{"formula": "clean Ir(111)", "case": "band of the Si-H stretch of SiH bonded to three Ir (one mode per cell) at the reacting site after the step SiH2Cl* → SiH2* + Cl* (earlier: SiH2Cl2 dissociates at its bond to Cl), lateral cell size 1.0 nm²", "xc": "PBEsol", "remark": "such values missed their lab check in r2SCAN+rVV10; one H had left the Si atom beforehand, which the equation doesn't show; the product may have lower forms", "harmonic wavenumber [cm-1]": 2138}
{"formula": "amorphous oxide of In and Zn in the atomic ratio 5:1", "case": "In atom (bonded to 5 O; to 6 O without the defect; 3.08 Å from the defect) at interstitial H (charge -1; as a hydroxyl; nearest metals In at 2.6 Å, In at 2.7 Å, In at 2.7 Å, In at 3.0 Å and In at 3.1 Å)", "xc": "HSE06 on r²SCAN geometries", "remark": "such values missed their lab check, which had only other elements; a learned potential made the glass; it may ionize in a larger cell; metals trap two of the electrons, and in HSE06 such forms are almost never as stable as charge +1; includes a lasting rearrangement of the glass; the sign means little, as η is near 1", "quadrupole coupling C_Q of ¹¹⁵In [MHz]": 193}
{"formula": "bare β-Si3N4(0001)", "case": "C atom (in C8H19N2Si; bonded to N and 3 C; one of 2 alike) of reacted SiH2(NHtBu)2 (split into C8H19N2Si (on N and Si), H (on Si) and 2 × H (on N)), coverage 0.67 per nm²", "xc": "HSE06 ΔSCF on r²SCAN+rVV10 geometries", "remark": "its lab check passed, but had no case like this; the surface is metastable, as it has a lower form; other products may be lower", "core-level C 1s binding energy (from the vacuum level of the adsorbate-free surface, calibrated to one measured line) [eV]": 291.57}
{"formula": "amorphous oxide of In and Ga in the atomic ratio 1:2", "case": "Ga atom (bonded to 4 O at 1.83 to 1.87 Å) (the higher in coupling of 2 such), defect-free, melt-quenched sample 6", "xc": "r²SCAN with semicore states", "remark": "such values missed their lab check; a learned potential made the glass", "quadrupole coupling C_Q of ⁷¹Ga [MHz]": 16.4}
{"formula": "CoH(PF3)4/CoSi(100) adsorption system (Co/Si-terminated, 2.6 N(CH3)2/nm² preadsorbed)", "case": "simulation cell of 1.56 nm² in the surface plane", "xc": "rev-vdW-DF2", "remark": "it may split as it lands", "longest Co-P bond length within the adsorbate [Å]": 2.08, "longest F-P bond length within the adsorbate [Å]": 1.58, "Co-H bond length within the adsorbate [Å]": 1.49}
{"formula": "SiCl2F2 on the Co/Si-terminated (110) surface of CoSi2", "xc": "detailed balance with unit sticking on rev-vdW-DF2", "remark": "this method missed its lab check on binding energies", "log10 of the desorption rate constant in s⁻¹ (200 °C)": 13.0, "log10 of the desorption rate constant in s⁻¹ (300 °C)": 13.4, "log10 of the desorption rate constant in s⁻¹ (400 °C)": 13.7}
{"formula": "fluorinated (-111) surface of monoclinic ZrO2 with 18.0 F atoms per nm²", "case": "reaction Zr* + 4 F* + 4 Ga(NMe2)3(g) → Zr vacancy + Zr(NMe2)4(g) + 4 GaF(NMe2)2(g) at a top Zr atom (originally bonded to 6 F; already out on the surface, 6.4 Å from its lattice site), rebuilt surface geometry, in-plane cell area 1.33 nm²", "xc": "rev-vdW-DF2//r²SCAN+rVV10", "remark": "r2SCAN+rVV10 missed its lab check on which materials etch; the surface has many rebuilt forms, and lower ones may exist; the surface is metastable, as it has a lower form", "overall reaction energy per atom removed [eV]": 3.95}
{"formula": "amorphous oxide of In and Zn in the atomic ratio 2:1", "case": "In atom (with a share of the trapped electrons; neighbours O at 2.19, 2.20, 2.21 and 2.21 Å; nearest metal Zn at 2.62 Å; 3.95 Å from the defect) at interstitial H (charge -1; as a hydroxyl; nearest metals Zn at 2.5 Å, In at 2.6 Å, In at 2.6 Å, Zn at 2.7 Å and In at 2.9 Å)", "xc": "r²SCAN", "remark": "such values missed their lab check, which had only other elements; a learned potential made the glass; it may ionize in a larger cell; metals trap two of the electrons, and in HSE06 such forms are almost never as stable as charge +1; includes a lasting rearrangement of the glass", "quadrupole coupling C_Q of ¹¹⁵In [MHz]": -99, "field-gradient asymmetry η": 0.31}
{"formula": "Co atom inserted into amorphous Na2Si2O5", "case": "charge state 0, averaged over the lowest-energy site in each cell", "xc": "DD-PBE0 on r²SCAN geometries", "remark": "not checked against measurements; a learned potential made the glass; an electronic state is unsure", "solution energy (against a free Co atom) [eV]": -0.04}
{"formula": "amorphous InGaZnO4 (cooled at 270 K/ps)", "case": "In atom (bonded to 5 O; 3.75 Å from the defect) at an O vacancy with one H 4.6 Å away (charge +1; as H on metal; the missing O was bonded to 1 In and 3 Zn; the metals nearest to the vacant site are Zn at 1.9 Å, Zn at 2.3 Å, In at 2.6 Å, Zn at 2.9 Å and Ga at 3.2 Å)", "xc": "LAK on r²SCAN geometries", "remark": "such values missed their lab check, which had only other elements; a learned potential made the glass; includes a lasting rearrangement of the glass", "quadrupole coupling C_Q of ¹¹⁵In [MHz]": -190}
{"formula": "conversion of RuCl2(CO)3* + Al* to RuCl(CO)3* + AlCl* over RuAl(110) with a mixed Al–Ru termination", "xc": "rev-vdW-DF2", "remark": "this method puts whole depositions too far uphill", "reaction energy (each species adsorbed separately) [eV]": -1.09}
{"formula": "elementary step Mo(PF3)6* → Mo(PF3)5* + PF3* on Mo(110) at an H precoverage of 4.6 nm⁻²", "case": "simulation cell of 1.75 nm² in the surface plane", "xc": "harmonic transition-state theory on r²SCAN+rVV10//rev-vdW-DF2", "remark": "the same calculation in rev-vdW-DF2 missed its lab check on clean surfaces' barriers; a ligand is bound by another atom than usual; only an estimate, as no saddle converged; may be too fast, as any rise to the separated fragments isn't counted", "log10 of the forward rate constant in s⁻¹ (200 °C)": 9.6, "log10 of the forward rate constant in s⁻¹ (300 °C)": 10.0, "log10 of the forward rate constant in s⁻¹ (400 °C)": 10.2}
{"formula": "cubic CHf", "sg": "Fm-3m, no. 225", "case": "cobalt diffusing by the vacancy mechanism, substituting for C, as a complex with a vacant C site", "xc": "r²SCAN", "remark": "not checked against measurements; a lower path may be missing; activation energies built on it missed their lab check", "migration barrier (in all three dimensions) [eV]": 2.69, "top of the highest hop in which the guest moves (above the lowest guest-vacancy pair) [eV]": 0.60}
{"formula": "otherwise clean GaSb(110) surface", "case": "reaction C2H5* + H* → C2H6(g) (recombinative desorption) at two bonded surface atoms (Ga-C2H5 and Sb-H), 1.58 nm² slab cell", "xc": "transition-state theory on RPBE//r²SCAN+rVV10", "remark": "r2SCAN+rVV10 missed its lab check on barriers", "log10 of the rate constant of crossing the barrier in s⁻¹ (400 °C)": 3.7, "log10 of the rate constant of crossing the barrier in s⁻¹ (550 °C)": 5.4, "log10 of the rate constant of crossing the barrier in s⁻¹ (700 °C)": 6.5}
{"formula": "gaseous Rh(Me-amd)(CO)2", "case": "name: dicarbonyl(N,N'-dimethylacetamidinato)rhodium", "xc": "G0W0@ωB97X-D3(BJ)//ωB97X-D3(BJ)", "remark": "not checked against measurements", "binding energy of occupied level 1 (counted from the highest, with levels of like energy grouped) [eV]": 7.8, "binding energy of occupied level 2 (counted from the highest, with levels of like energy grouped) [eV]": 7.9, "binding energy of occupied level 3 (counted from the highest, with levels of like energy grouped) [eV]": 8.7, "binding energy of occupied level 4 (counted from the highest, with levels of like energy grouped) [eV]": 9.4, "binding energy of occupied level 5 (counted from the highest, with levels of like energy grouped) [eV]": 9.9, "binding energy of occupied level 6 (counted from the highest, with levels of like energy grouped) [eV]": 10.3}
{"formula": "hexagonal Zr", "sg": "P63/mmc, no. 194", "case": "niobium diffusing by the vacancy mechanism, substituting for Zr, as a complex with a vacant Zr site", "xc": "PBEsol on r²SCAN geometries", "remark": "not checked against measurements", "migration barrier (within the (001) plane) [eV]": 0.60, "upper bound on the migration barrier (in all three dimensions) [eV]": 0.76, "top of the highest hop in which the guest moves (above the lowest guest-vacancy pair) [eV]": 0.60, "solute-vacancy binding energy (positive if they attract) [eV]": 0.07}
{"formula": "GaN", "case": "calcium on the gallium site next to phosphorus on the nitrogen site, charge 0, spin 1/2, about C3v symmetry, nucleus: P with 3 Ga at 2.23 Å and 1 Ca at 2.61 Å, part of the defect and with the most spin", "xc": "PBEsol on HSE06 geometries", "remark": "the isotropic part lacks core polarization; in a test radical the isotropic part was over 25% off the all-electron value", "isotropic ³¹P hyperfine coupling a [MHz]": 99.6, "axial ³¹P hyperfine coupling b (A∥ = a + 2b) [MHz]": 194}
{"formula": "Pca2₁ Hf0.5Zr0.5O2 with Ba on 6.25% and W on 6.25% of the cation sites", "case": "stress-free boundary conditions, one quasirandom Hf14Zr14Ba2W2O64 simulation cell, whole-cell polarization switching that swaps polar and spacer layers", "xc": "LDA", "remark": "not checked against measurements", "switching barrier [meV per formula unit]": 24.4, "energy of the reversed state relative to the start, with the dopants left in place [meV per formula unit]": -8.8, "spontaneous polarization (half the charge switched along c) [μC/cm²]": 54.2}
{"formula": "tetragonal O2Ti", "sg": "I41/amd, no. 141", "case": "anatase, pulled along [100] with all other stresses relaxed to zero", "xc": "r²SCAN", "remark": "past the first instability in r2SCAN", "stiffness of the softest long-wavelength acoustic wave (at 5% tensile strain) [GPa]": 30.9, "stiffness of the softest long-wavelength acoustic wave (at 10% tensile strain) [GPa]": 16.2, "stiffness of the softest long-wavelength acoustic wave (at 17.5% tensile strain) [GPa]": -59.8}
{"formula": "a-SiO2 (4.1 Si-CH3/nm²)", "case": "etch step (*O)2Si(CH3)2 + HF(g) + NH3(g) → (*O)SiF(CH3)2 + *OH + NH3(g) (HF breaking the Si-O back bond, with NH3 as the proton's relay), at the Si atom initially bonded to two O (1.64, 1.65 Å) and two C (1.84, 1.85 Å), 1.64 Å bond cleaved, 1.45 nm² surface cell", "xc": "r²SCAN+rVV10", "remark": "not checked against measurements; may include the release of crowding strain; one patch of a glass that a learned potential made; one site of one small amorphous model", "reaction energy (from the separated reactants to the separated products) [eV]": -0.49, "reaction energy (from the separated reactants to the adsorbed products, before desorption) [eV]": -1.16}
{"formula": "atomic I coadsorbed with a pre-existing N(CH3)2 adlayer (3.9 nm⁻²) on Si-terminated TaSi2(10-12)", "case": "simulation cell of 1.53 nm² in the surface plane", "xc": "optB88-vdW//rev-vdW-DF2", "remark": "the same calculation in rev-vdW-DF2 missed its lab check on clean surfaces", "adsorption energy (negative if bound) [eV]": -2.44}
{"formula": "amorphous 3:2:1 indium-gallium-zinc oxide", "case": "O atom (neighbours Ga at 1.91 Å (which has 4 O), In at 2.05 Å (5 O), In at 2.14 Å (5 O); 2.52 Å from the defect) at an O vacancy holding one H (charge -1; as H on metal; the missing O was bonded to 2 In, 1 Ga and 1 Zn; nearest metals Ga at 1.9 Å, Zn at 2.1 Å, In at 2.2 Å, In at 2.4 Å and In at 3.6 Å)", "xc": "HSE06 on r²SCAN geometries", "remark": "such values missed their lab check; a learned potential made the glass; it may ionize in a larger cell; metals trap two of the electrons, and in HSE06 such forms are almost never as stable as charge +1", "quadrupole coupling C_Q of ¹⁷O [MHz]": 3.68, "field-gradient asymmetry η": 0.48}
{"formula": "amorphous oxide of In and Ga in the atomic ratio 1:1", "case": "O atom (bonded to 1 In and 2 Ga; 2.89 Å from the defect) at interstitial H (charge -1; as a hydroxyl; nearest metals In at 2.4 Å, Ga at 2.4 Å, Ga at 2.5 Å, Ga at 2.8 Å and Ga at 3.1 Å)", "xc": "LAK on r²SCAN geometries", "remark": "such values missed their lab check; a learned potential made the glass; it may ionize in a larger cell; metals trap two of the electrons, and in HSE06 such forms are almost never as stable as charge +1", "quadrupole coupling C_Q of ¹⁷O [MHz]": 3.93}
{"formula": "first saddle point on the reaction path for Ga–O bond rupture by H2SO4 in water-solvated Ga(OH)2(H2O)-OGa(OH)2(H2O) (cluster model for Ga2O3)", "case": "3 further explicit waters, etchant at 1 mol/L, its parts already together, a path on which the metal first binds the new group; at this point: Ga-O forms", "xc": "ωB97M-V/SMD//B3LYP-D4", "Ga-O Wiberg bond order (forming bond)": 0.12}
{"formula": "bare monoclinic HfO2(001)", "case": "F atom (bonded to 2 Hf of the surface; F-surface Hf 2.06 to 2.16 Å) of reacted ClF3 (split into ClF (on O) and 2 × F (on Hf)), coverage 0.95 per nm²", "xc": "r²SCAN on r²SCAN+rVV10 geometries", "remark": "the surface is metastable, as it has a lower form; other products may be lower", "Bader charge of F (ground state) [e]": -0.74, "Bader charge of F (with the core hole, counting its charge) [e]": 0.00, "adsorbate's gain of Bader electrons with the core hole (which overstates the charge transfer)": 0.16}
{"formula": "Rh(MeCp)(chd) adsorbed on Rh(111) precovered with 1.3 (MeCp) per nm²", "case": "1.57 nm² cell, chd: 1,3-cyclohexadiene", "xc": "r²SCAN+rVV10//rev-vdW-DF2", "remark": "the same calculation in rev-vdW-DF2 missed its lab check on clean surfaces; the slab's lower magnetic state isn't used", "adsorption energy (negative if bound) [eV]": -1.33, "change in adsorption energy from the clean surface (positive if weaker) [eV]": 0.40}
{"formula": "SiH2CH3 adsorbed on Si-terminated C54-TiSi2(111) precovered with 8.8 Si per nm²", "case": "1.36 nm² cell", "xc": "optB88-vdW//rev-vdW-DF2", "remark": "the same calculation in rev-vdW-DF2 missed its lab check on clean surfaces", "formation energy (against CH4(g), SiH4(g) and H2(g)) [eV]": -0.46, "change in adsorption energy from the clean surface (positive if weaker) [eV]": -0.21}
{"formula": "B atom occupying an Mo site in amorphous MoN", "case": "site average", "xc": "r²SCAN", "remark": "a learned potential made the glass", "Bader charge of B [e]": 1.57, "Bader volume of B [Å³]": 4.2, "magnetic moment of B [μB]": 0, "distance from B to its nearest atom [Å]": 1.44}
{"formula": "sapphire (Al2O3)", "case": "carbon on the oxygen site next to germanium on the aluminum site, C1-symmetric defect with net charge 0", "xc": "PBEsol at r²SCAN's lattice", "bond length C-Ge (at the defect) [Å]": 1.825}
{"formula": "reaction NiCp(NO)* → Ni(Cp)* + NO* on Al/Ni-terminated NiAl(110) precovered with 3.0 (Cp) per nm²", "case": "simulation cell of 1.64 nm² in the surface plane", "xc": "r²SCAN+rVV10//rev-vdW-DF2", "remark": "the same calculation in rev-vdW-DF2 missed its lab check on clean surfaces' barriers; any barrier to entering the layer is left out", "energy of the transition state relative to the gas-phase reactant [eV]": -1.06}
{"formula": "AlN", "case": "carbon on the nitrogen site, charge +4, Cs symmetry, local vibrational mode: the only one, mainly a stretch of N-C", "xc": "HSE06 at r²SCAN's lattice", "harmonic wavenumber [cm-1]": 1519}
{"formula": "ZrO2, orthorhombic Pbca, antipolar, V_O site fraction 3.12%, uncompensated", "case": "coherent with the polar phase's (001) plane at +2% biaxial strain, in its own energetically preferred orientation, Zr32O62 simulation cell", "xc": "LDA", "remark": "not checked against measurements", "computed band gap (counting any defect levels) [eV]": 0.83}